First-principles data

| crystal | space group | system | theory | remark | result | measured |
|---|---|---|---|---|---|---|
| BCT-ZnO | - | Ag_Zn, on 1 of 16 sublattice sites | PBE | - | net spin magnetisation per cell 1 Bohr magnetons; largest local magnetic moment (spin contribution) 0.298 Bohr magnetons | - |
| alpha-Zr | P63/mmc | (10-10) surface, 8.3 Å film | PBEsol | - | surface energy per unit area 1.85 J/m² | Zr (α (hcp), P63/mmc): mean surface energy = 1.9 J/m² |
| orthorhombic Cu3NbSe2S2 | Cmm2, orthorhombic | - | PBEsol | - | atomic volume 20.9 A^3/atom | - |
| rhombohedral Nb3CP2 | R32, rhombohedral | neutral O_i, 24-atom supercell, elemental reference states | r2SCAN | doubtful: it includes the strain energy of another functional's geometry | formation energy -2.33 eV | - |
| orthorhombic Hf2CSi | Pmn2_1, orthorhombic | (100) facet, d_slab = 4.8 Å | PBEsol | - | surface energy per unit area 2.60 J/m² | - |
| CaMgO4 | P21/c | (001) surface, 5.2 Å film | PBE | - | electron affinity χ 1.30 eV | - |
| monoclinic Mg4Se3Te | Cm, monoclinic | (010) facet, d_slab = 10.8 Å | HSE06+D3(BJ) | - | electron affinity χ 3.13 eV | - |
| hexagonal TlBi2 | P6/mmm, hexagonal | (11-20) facet, d_slab = 14.4 Å | r2SCAN | doubtful | electronic density of states near the Fermi level (within about 0.2 eV) 0.412 states/eV per atom | - |
| orthorhombic KSn2Cl5 | Fmmm, orthorhombic | - | B3LYP | - | calculated largest spacing between adjacent energy levels near the Fermi level 4.353 eV; calculated ε(lowest unoccupied) − ε(highest occupied) 4.353 eV | - |
| cubic CuIn2S4 | Fd-3m, cubic | - | PET-MAD-S 1.6 (machine-learned potential) | - | ΔEf -0.61 eV per atom | - |
| rhombohedral Zn2SeTe | R3m, rhombohedral | (11-20) facet, d_slab = 6.3 Å | PBE | - | surface energy per unit area 0.26 J/m² | - |
| hexagonal NbSiC2 | P6_3mc, hexagonal | As_C (next to 3 Nb and 1 Si), on 1 of 16 sublattice sites | LDA | - | ΔE_sub 0.97 eV | - |
| hexagonal Ti4CoAlN2 | P-6m2, hexagonal | - | PET-OMat-S (machine-learned potential) | - | elastic modulus C44 71.36 GPa; Poisson's ratio (Hill) 0.276; vL (polycrystal) 7.413 km s⁻¹; isotropic aggregate VS 4.126 km s⁻¹; θD from elastic constants 589.8 K | - |
| trigonal In3GaSe3S | P3m1, trigonal | neutral V_Ga, 32 atoms/cell | PBE+D3(BJ) | doubtful | net spin magnetisation per cell 0.992 Bohr magnetons | - |
| ErP | Fm-3m | (001) surface, 5.6 Å film | PBEsol | not the ground state | mean nearest-neighbour distance 2.778 angstrom; slab thickness between the outermost nuclei 2.930 angstrom; separation of the closest pair of atoms 2.778 angstrom | - |
| orthorhombic Ge2NCl | Pmn2_1, orthorhombic | two-dimensional structure, 1-layer slab | LDA | - | ionization energy 5.75 eV | - |